DFT results

Q: What does r2SCAN on HSE06 geometries give for Co on Si's site in diamond cubic Si (space group Fd-3m) (charge 0, spin 1/2, about C3v symmetry, nucleus: Co with 4 Si at 2.31 to 2.33 Å, part of the defect and with the most spin) (remark: not checked against measurements; not fully relaxed; may be spin-contaminated)?
A: The CQ(⁵⁹Co) is -68.4 MHz.

Q: What does LC-ωPBE-D3(BJ)/SMD//B3LYP-D4 with no outer waters and a literature proton hydration energy give for [Ni(C2H4NO2)(H2O)4]⁺(aq) = [Ni(C2H4NO2)(OH)(H2O)3](aq) + H⁺(aq) (ligand, in any protonation state: glycinate) (remark: the same calculation in ωB97M-V/SMD missed its lab check; the method's mean absolute error on like measurements is 4.1 log units)?
A: The pKa (25 °C) is 15.5.

Task: estimate the B2GP-PLYP-D3(BJ)//ωB97X-D3(BJ) result for gas-phase OH⁺ formation via e⁻ + C2F5CH2OH → CF3CF2CH2 + OH⁺ + 2e⁻ (parent molecule: 2,2,3,3,3-pentafluoro-1-propanol) (remark: this method's mean absolute error is over its lab check's limit).
Answer: thermochemical threshold Eth(0 K) 16.81 eV

Task: estimate the optB88-vdW//r2SCAN+rVV10 result for bis(ethylcyclopentadienyl)ruthenium adsorbed on a full inhibitor layer of hexamethyldisilazane (bound by SiMe3(NHSiMe3) → Si2C6H18N* + ½ H2; 1.7 per nm²) on clean (100)-oriented TiN surface (1.78 nm² supercell) (remark: not checked against measurements; its electronic state is in doubt).
Answer: adsorption energy for molecular (undissociated) adsorption, negative if favorable -1.25 eV